First-principles data

Within r2SCAN+rVV10, orthorhombic Cd$_{3}$Se$_{2}$S in Cmc2$_{1}$, #36 is found to have an E$_{f}$ of -0.74 eV/atom.

Within r2SCAN+rVV10, a neutral indium vacancy defect (Vac$_{\mathrm{In}}$) in rhombohedral YInS$_{2}$ in R-3m, #166 (μ_In at the In-rich limit) is found to have a defect formation energy of 0.28 eV.